Calculated properties

## a-SiO2 (4.1 OH/nm²), HfCl4 adsorbed on a full inhibitor layer of dichlorodimethylsilane (bound by SiMe2Cl2 + H* → SiC2H6Cl* + HCl; 2.8 per nm²), less one molecule per cell,, cell footprint 1.45 nm²
r2SCAN+rVV10 results
remark: not checked against measurements; one patch of a glass that a learned potential made; the slab has a lower form
ΔE_ads for the molecularly adsorbed state (negative = stable): -0.91 eV

## bare W(110) slab, Mo(CO)6 adsorbed on a full inhibitor layer of (dimethylamino)trimethylsilane (bound by SiMe3(NMe2) → SiC5H14N* + ½ H2; 2.0 per nm²), less one molecule per cell,, cell footprint 1.48 nm²
optB88-vdW//r2SCAN+rVV10 results
remark: not checked against measurements
ΔE_ads for the molecularly adsorbed state (negative = stable): -0.79 eV

## non-crystalline Si3N4 with 4.3 surface NH2 and 4.3 surface NH per square nanometer, (cyclopentadienyl)tris(dimethylamido)hafnium adsorbed on a full inhibitor layer of trichloro(propyl)silane (bound by Si(nPr)Cl3 + H* → SiC3H7Cl2* + HCl; 2.6 per nm²), cell footprint 1.16 nm²
rev-vdW-DF2//r2SCAN+rVV10 results
remark: not checked against measurements; one patch of a glass that a learned potential made; the slab has a lower form
ΔE_ads for the molecularly adsorbed state (negative = stable): -0.69 eV

## a-Al2O3 (7.2 OH/nm²), phenol adsorbed, cell footprint 1.11 nm²
optB88-vdW//r2SCAN+rVV10 results
remark: not checked against measurements; includes a surface proton's move; one patch of a glass that a learned potential made; the slab has a lower form
ΔE_ads for the molecularly adsorbed state (negative = stable): -1.37 eV

## clean (001) surface of C54-type TiSi2, bis(acetylacetonato)dioxomolybdenum adsorbed, cell footprint 1.57 nm²
rev-vdW-DF2//r2SCAN+rVV10 results
remark: not checked against measurements; includes a rearrangement of the surface; the slab has a lower form
ΔE_ads for the molecularly adsorbed state (negative = stable): -4.19 eV

## bare Ru(0001) slab, tricarbonyl(2,3-dimethylbutadiene)ruthenium adsorbed on a full inhibitor layer of bis(dimethylamino)dimethylsilane (bound by SiMe2(NMe2)2 → SiC6H17N2* + ½ H2; 1.9 per nm²), less one molecule per cell,, cell footprint 1.57 nm²
optB88-vdW//r2SCAN+rVV10 results
remark: not checked against measurements
ΔE_ads for the molecularly adsorbed state (negative = stable): -3.07 eV

## a-HfO2 (6.7 OH/nm²), (cyclopentadienyl)tris(dimethylamido)hafnium adsorbed on a full inhibitor layer of butylamine (bound by BuNH2 + OH* → C4H10N* + H2O; 4.2 per nm²), cell footprint 1.19 nm²
optB88-vdW//r2SCAN+rVV10 results
remark: not checked against measurements; one patch of a glass that a learned potential made
ΔE_ads for the molecularly adsorbed state (negative = stable): -1.12 eV

## bare Cu(111) slab, (dimethylamino)dimethyl(octyl)silane adsorbed, cell footprint 1.48 nm²
RPBE//r2SCAN+rVV10 results
remark: not checked against measurements; crowded by its periodic images
ΔE_ads for the molecularly adsorbed state (negative = stable): 1.30 eV

## bare Mo(110), MoCl5 adsorbed on a full inhibitor layer of butanal (bound by butanal → C4H7O* + ½ H2; 5.9 per nm²), less one molecule per cell,, 1.54 nm² cell
rev-vdW-DF2//r2SCAN+rVV10 results
remark: not checked against measurements; the adsorbed precursor is ionized, so this holds only at about one per cell
ΔE_ads for the molecularly adsorbed state (negative = stable): -1.40 eV

## hydroxylated m-ZrO2(-111) with 4.5 bridging OH/nm², MoO2Cl2 adsorbed on a full inhibitor layer of bis(dimethylamino)dimethylsilane (bound by SiMe2(NMe2)2 + H* → SiC4H12N* + C2H7N; 2.3 per nm²), cell footprint 1.33 nm²
HSE06-D3(BJ)//r2SCAN+rVV10 results
remark: not checked against measurements; the reference layer relaxed to a lower form
ΔE_ads for the molecularly adsorbed state (negative = stable): -0.46 eV

## AlN(0001) with 3/4 ML NH2 and 1/4 ML NH3 on the top-layer Al atoms, (benzene)(1,3-cyclohexadiene)ruthenium adsorbed, cell footprint 1.00 nm²
ωB97M-V//r2SCAN+rVV10 results
remark: not checked against measurements; the polar slab has an unscreened field
ΔE_ads for the molecularly adsorbed state (negative = stable): -0.74 eV

## bare TiN(100), (1-ethyl-1,4-cyclohexadiene)(ethylbenzene)ruthenium adsorbed on a full inhibitor layer of pyridine (bound by pyridine → C5H4N* + ½ H2; 4.5 per nm²), 1.78 nm² cell
r2SCAN+rVV10 results
remark: not checked against measurements; its electronic state is in doubt
ΔE_ads for the molecularly adsorbed state (negative = stable): -0.66 eV

## a-TiO2 (4.1 OH/nm²), trichloro(cyclopentadienyl)hafnium adsorbed, cell footprint 1.46 nm²
rev-vdW-DF2//r2SCAN+rVV10 results
remark: not checked against measurements; one patch of a glass that a learned potential made
ΔE_ads for the molecularly adsorbed state (negative = stable): -1.45 eV

## a-Ta2O5 (4.7 OH/nm²), bis(acetylacetonato)dicarbonylruthenium adsorbed, cell footprint 1.27 nm²
optB88-vdW//r2SCAN+rVV10 results
remark: not checked against measurements; crowded by its periodic images; one patch of a glass that a learned potential made; the slab has a lower form
ΔE_ads for the molecularly adsorbed state (negative = stable): -1.91 eV

## bare Co(0001), aniline adsorbed, 0.84 nm² cell
RPBE//r2SCAN+rVV10 results
remark: not checked against measurements
ΔE_ads for the molecularly adsorbed state (negative = stable): 0.24 eV

## w-CoO(0001) with a bridging OH density of 5.7 × 10¹⁴ cm⁻² (Co native oxide model), tricarbonyl(trimethylenemethane)ruthenium adsorbed, cell footprint 1.40 nm²
optB88-vdW//r2SCAN+rVV10 results
remark: not checked against measurements; this method nearly closes the oxide's gap
ΔE_ads for the molecularly adsorbed state (negative = stable): -0.66 eV

## H-passivated Si(100)-2×1 with each dimer atom bonded to one H, butylphosphonic acid adsorbed, cell footprint 1.18 nm²
ωB97M-V//r2SCAN+rVV10 results
remark: not checked against measurements
ΔE_ads for the molecularly adsorbed state (negative = stable): -0.80 eV

## a-InGaZnO4 (6.9 OH/nm²), HfCl4 adsorbed, cell footprint 1.16 nm²
ωB97M-V//r2SCAN+rVV10 results
remark: not checked against measurements; includes a rearrangement of the surface; one patch of a glass that a learned potential made; the adsorbed molecule has a nearly broken bond; the slab has a lower form
ΔE_ads for the molecularly adsorbed state (negative = stable): -3.44 eV